{"formula": "HfZrTiN3", "sg": "P3m1", "case": "neutral N vacancy (next to 3 Hf and 3 Zr), 24-atom cell, from the pure elements", "xc": "PET-MAD-S 1.6 (machine-learned potential)", "formation energy [eV]": 3.2}
{"formula": "Ta5Ge3", "sg": "Fmmm", "case": "neutral Ta vacancy (11-fold site), 32-atom cell, Ta-rich", "xc": "GGA-PBEsol", "formation energy [eV]": 2.4}
{"formula": "ordered W0.25Mo0.75S1.5Se0.5", "sg": "P3m1", "case": "neutral Se on the S site (site 4 of 6), relative to the pure elements, supercell of 36 atoms", "xc": "PBE+D3(BJ)", "formation energy [eV]": 0.6}
{"formula": "Nb6BC3", "sg": "C2", "case": "neutral B-on-C antisite (next to 1 C and 8 Nb), 30-atom cell, from the pure elements", "xc": "r2SCAN+D3(BJ)", "formation energy [eV]": -1.2}
{"formula": "HfSiC2", "sg": "R3m", "case": "neutral Si on the Hf site, relative to the pure elements, supercell of 28 atoms", "xc": "PET-OMat-S+D3(BJ) (machine-learned potential)", "formation energy [eV]": -0.1}
{"formula": "Co4AlLiSe8", "sg": "F-43m", "case": "neutral Li on the Co site, relative to the pure elements, supercell of 28 atoms", "xc": "DFT-LDA", "remark": "doubtful: it includes the strain energy of another functional's geometry", "formation energy [eV]": -0.1}
{"formula": "ordered MoS0.25Se1.75", "sg": "P3m1", "case": "neutral Se vacancy (site 6 of 7), relative to the pure elements, supercell of 36 atoms", "xc": "r2SCAN+D3(BJ)", "formation energy [eV]": 3.1}
{"formula": "ordered Ge1.5Si1.5N4", "sg": "Pm", "case": "neutral Si vacancy (site 2 of 3), relative to the pure elements, supercell of 28 atoms", "xc": "GGA-PBE", "remark": "doubtful: it includes the strain energy of another functional's geometry", "formation energy [eV]": 10.7}
{"formula": "SnSi5C6", "sg": "P3m1", "case": "neutral Si vacancy (site 4 of 5), 48-atom cell, from the pure elements", "xc": "SevenNet-l3i5 (machine-learned potential)", "formation energy [eV]": 6.8}
{"formula": "CdHg3Zn2Te6", "sg": "P3m1", "case": "neutral Zn vacancy (site 2 of 2), 36-atom cell, from the pure elements", "xc": "optB86b-vdW", "remark": "doubtful: it includes the strain energy of another functional's geometry", "formation energy [eV]": 1.8}
{"formula": "Ga2InAs3", "sg": "Cm", "case": "neutral As vacancy (next to 1 Ga and 3 In), 24-atom supercell under +0.8% (10-10) biaxial strain ({211} of the parent cubic lattice), pure-element chemical potentials", "xc": "r²SCAN", "remark": "doubtful: it includes the strain energy of another functional's geometry", "formation energy [eV]": 2.4}
{"formula": "TaVC2", "sg": "R-3m", "case": "neutral Ta vacancy, relative to the pure elements, supercell of 28 atoms", "xc": "GGA-PBE", "formation energy [eV]": 4.2}
{"formula": "Ga2Cd3O6", "sg": "Cm", "case": "neutral Cu interstitial, relative to the pure elements, supercell of 33 atoms", "xc": "MACE-MPA-0 (machine-learned potential)", "formation energy [eV]": 0.3}
{"formula": "ordered Mg2Ge0.5Si0.5O4", "sg": "P3m1", "case": "neutral Si on the Mg site (site 1 of 2), relative to the pure elements, supercell of 28 atoms", "xc": "SevenNet-0 (machine-learned potential)", "formation energy [eV]": 5.1}
{"formula": "ordered Ge0.125Si0.875", "sg": "P1", "case": "neutral Ge on the Si site (site 3 of 7), Ge-rich limit, 32-atom supercell", "xc": "r²SCAN", "remark": "doubtful: it includes the strain energy of another functional's geometry", "formation energy [eV]": 0.1}
{"formula": "Ga2RhRu", "sg": "Fm-3m", "case": "neutral Rh vacancy, relative to the pure elements, supercell of 32 atoms", "xc": "MACE-MPA-0 (machine-learned potential)", "formation energy [eV]": 1.7}